Q: What does ωB97M-V/SMD//B3LYP-D4 with no outer waters give for aqueous [VO(NO3)(H2O)4]⁺ (distorted octahedral, doublet, ligand bound by 1 O; ligand, in any protonation state: nitrate)?
A: The IAO partial charge of V is 1.44 e, the IAO-derived net charge of bound NO3 is -0.68 e, the IAO-derived charge on the oxo (=O) ligand is -0.45 e, the mean IAO charge of the aqua ligands is 0.17 e, the IAO charge on the most positive H is 0.451 e and the spin population at the V center is 1.16.